compound	symmetry	functional	result
CrCoP	P-62m	DFT (r2SCAN)	electrons per atom (filled shells, Cr 3d) 5.1; band centre from the Fermi level (filled shells, Cr 3d) -2.57 eV; electrons per atom (filled shells, Co 3d) 7.9; band centre from the Fermi level (filled shells, Co 3d) -2.41 eV; electrons per atom (filled shells, P 3p) 3.8; band centre from the Fermi level (filled shells, P 3p) -5.62 eV
CaIrO3-type Al2O3	Cmcm	DFT (r2SCAN)	electrons per atom (filled shells, Al 3p) 0.7; band centre from the valence band top (filled shells, Al 3p) -4.87 eV; electrons per atom (filled shells, O 2p) 5.2; band centre from the valence band top (filled shells, O 2p) -3.43 eV
C8H5N4NaO4	P-1	r2SCAN+rVV10	electrons per atom (filled shells, C 2p) 2.3; band centre from the valence band top (filled shells, C 2p) -5.64 eV; electrons per atom (filled shells, O 2p) 4.8; band centre from the valence band top (filled shells, O 2p) -4.01 eV; electrons per atom (filled shells, N 2p) 3.6; band centre from the valence band top (filled shells, N 2p) -3.83 eV
Rb3LaF6	C2/m	DFT (r2SCAN)	electrons per atom (filled shells, Rb 4p) 6.0; band centre from the valence band top (filled shells, Rb 4p) -7.05 eV; electrons per atom (filled shells, La 5d) 1.0; band centre from the valence band top (filled shells, La 5d) -1.24 eV; electrons per atom (filled shells, La 4f) 0.2; band centre from the valence band top (filled shells, La 4f) -0.52 eV